compound	space group	case	theory	remark	result
Al(N(CH₃)₂)2* + CuCl* → Al(N(CH₃)₂)2Cl* + Cu* on Al/Cu-terminated η2-CuAl(001), axes b < c < a	-	-	harmonic transition-state theory on RPBE//rev-vdW-DF2	-	base-10 logarithm of the per-site forward rate constant in s⁻¹ at 200 °C and unit coverages 1.0; base-10 logarithm of the per-site forward rate constant in s⁻¹ at 300 °C and unit coverages 3.1; base-10 logarithm of the per-site forward rate constant in s⁻¹ at 400 °C and unit coverages 4.5; log10 of the reverse reaction rate per site in s⁻¹ at unit coverages and 300 °C 4.0
nickel silicide (NiSi)	Pnma	Br at a vacancy trap on the Si sublattice	RPBE on rescaled r2SCAN geometries	not checked against measurements; the small cell strains the interstitial, raising its energy	base-10 logarithm of the number of vacancies per host atom needed to bind half of the bromine atoms at 100 °C -47.5; base-10 logarithm of the number of vacancies per host atom needed to bind half of the bromine atoms at 400 °C -26.4; base-10 logarithm of the number of vacancies per host atom needed to bind half of the bromine atoms at 800 °C -16.6
interstitial O near the a-HfO₂/a-In₂O₃ interface	-	host a-In₂O₃, depth from interface 1: 6.9 Å, bonded neighbors: 2 O at q = +2, 4 In at q = -2	HSE	one site in one model; a metastable level; the glass itself may hold the carrier; its depth differs with its charge; this method missed its lab check	ε(+1/0) − E_VBM, a-HfO₂ 1.49 eV; thermodynamic transition level (+1/0), energy below the conduction band minimum of amorphous HfO₂ 4.06 eV; ε(-1/-2) − E_VBM, a-In₂O₃ 1.20 eV; thermodynamic transition level (-1/-2), energy below the conduction band minimum of amorphous In₂O₃ 0.84 eV; ε(-1/-2) − E_VBM, a-HfO₂ 1.38 eV; thermodynamic transition level (-1/-2), energy below the conduction band minimum of amorphous HfO₂ 4.17 eV
zinc oxide (ZnO)	-	Ag at the Zn position complexed with Sn at the Zn position, charge +2, spin 1/2, about C1 symmetry, nucleus: Zn with 4 O at 1.94 to 2.00 Å, 3.05 Å from the atom with the most spin	HSE	the isotropic part lacks core polarization	⁶⁷Zn isotropic hyperfine interaction A_iso -9.43 MHz; axial component (A∥ − A_iso)/2 of the ⁶⁷Zn hyperfine tensor -1.34 MHz
Pt(111) (clean surface)	-	ordered monolayer of the thiol C2H6S (R-SH → RS* + ½ H2, R = ethyl), Γ = 3.75 molecules nm⁻², 1/cell	BEEF-vdW on rev-vdW-DF2 geometries	not checked against measurements	SAM formation energy per molecule vs the unfunctionalized surface and gas-phase precursor (negative if exothermic) -1.15 eV; bare-substrate work function 5.91 eV
the aqueous cleavage of the Hf-O bond of Hf(OH)3-OHf(OH)3 (a cluster model of HfO2) by H3PO4	-	2 further explicit waters, etchant at 1 mol/L, a path on which the metal first binds the new group	ωB97M-V/SMD//B3LYP-D4	this method missed its lab check; the metal has fewer neighbors than in many solids, so may react far more easily than its film; the metal may hold too few waters; ωB97M-V's barriers on metals are below measured ones; forms with a further bridge, which can be much lower, were left out	Gibbs free energy of activation ΔG‡ at 25 °C for the greatest climb from the reactants or any previously reached minimum 52.0 kJ/mol; base-10 logarithm of the per-bond Eyring rate in s⁻¹ at 25 °C and an etchant concentration of 1 mol L⁻¹ 3.7
gaseous ClO2	-	name: chlorine dioxide	G0W0@ωB97X-D3(BJ)//ωB97X-D3(BJ)	not checked against measurements	ionization energy of occupied level 7, counted from the highest, degenerate levels grouped 17.7 eV; ionization energy of occupied level 8, counted from the highest, degenerate levels grouped 18.2 eV; ionization energy of occupied level 9, counted from the highest, degenerate levels grouped 18.2 eV; ionization energy of occupied level 10, counted from the highest, degenerate levels grouped 18.7 eV; ionization energy of occupied level 11, counted from the highest, degenerate levels grouped 23.2 eV; ionization energy of occupied level 12, counted from the highest, degenerate levels grouped 24.1 eV
La,W-codoped polar orthorhombic Hf₀.₅Zr₀.₅O₂ (Pca2₁) with 6.25% La and 3.12% W on the cation sites	-	stress-free, Zr₁₅Hf₁₄La₂WO₆₄ SQS supercell, one configuration	HSE06 on r2SCAN+rVV10 geometries	not checked against measurements	theoretical E_gap (counting any defect levels) 4.02 eV
Mo–N bond-breaking step in wet etching of surface-oxidized molybdenum nitride by aqueous H₂O₂ (MoO₂(OH)-NHMoO₂OH cluster, no O–O scission)	-	1 M etchant, 3 more waters treated explicitly, bond from the metal to the incoming group forms first	ωB97M-V/SMD//B3LYP-D4	this method missed its lab check; includes the metal's uptake of water; the metal may hold too few waters; forms with a further bridge, which can be much lower, were left out	ΔGPC relative to isolated reactants (T = 25 °C) -92.8 kJ/mol
titanium silicide (TiSi)	Pnma	Mn interstitial defect	r²SCAN	-	Bader charge on Mn -0.74 e; Mn magnetic moment 0 μB; relaxation volume ΔV_rel 15.1 Å3; nearest Mn–Ti separation 2.26 angstrom; nearest Mn–Si separation 2.28 angstrom
clean rutile GeO₂(110) surface	-	etch step NF3(g) → F (on 1 Ge) + NF2 (on 1 O) (NF3 breaking its N-F bond), in-plane cell area of 1.07 nm²	HSE06-D3(BJ)//r2SCAN+rVV10	not checked against measurements; sensitive to the slab's thickness	E_act (adsorbed reactants → TS) 0.72 eV; transition-state energy relative to the separated reactants 0.52 eV; ΔE‡_rev 2.18 eV; overall activation energy (maximum energy increase from any state to any subsequent state) 0.72 eV
intermetallic Zr₄Al₃	P6/mmm	O interstitial defect complexed with a Zr-site vacancy, 2e-site Zr vacancy	LAK + defect scattering theory	not checked against measurements	orientationally averaged specific residual resistivity (dilute limit) 51.2 μΩ cm per at.%